Computed values

Within r2SCAN, the (100) surface plane of beryllium sulfide BeS$_{2}$ in Pa$\bar{3}$ is found to have an E$_{surf}$ of 0.19 J/m².
Within Boltzmann equation in r2SCAN+U, BaCu14O8 in Pban is found to have a relative contribution of phonon coherences to the lattice thermal conductivity at room temperature (BTE, r2SCAN+U) of 29.81 %, a κ$_{L}$,max/κ$_{L}$,min at room temperature from the r²SCAN+U phonon BTE of 2.15, a smallest principal value of the lattice thermal conductivity tensor at room temperature from the Boltzmann transport equation with r²SCAN+U of 0.65 W/mK, a mean fractional linewidth ⟨Γ/ω⟩ at room temperature from the r2SCAN+U phonon Boltzmann equation of 4.10 % and an average lattice thermal conductivity at room temperature (r2SCAN+U) of 1.11 W/mK.